First-principles data

We ran r2SCAN+rVV10 on the reaction NH3(g) → NH2* + H* (dissociative adsorption) at the two atoms of one dimer (bare Ge and bare Ge) on clean Si(001)-2×1 (2.36 nm² cell) and found that its length of the new N-Ge bond in the product is 1.85 Å and its length of the new H-Ge bond in the product is 1.53 Å.
We ran r2SCAN+rVV10 on the reaction NH3(g) → NH2* + H* (dissociative adsorption) at the two atoms of one dimer (bare Ge and bare Ge) on unpassivated, adsorbate-free Ge(001) surface, 2×1 (2.56 nm² supercell) and found that its length of the new N-Ge bond in the product is 1.85 Å and its length of the new H-Ge bond in the product is 1.54 Å.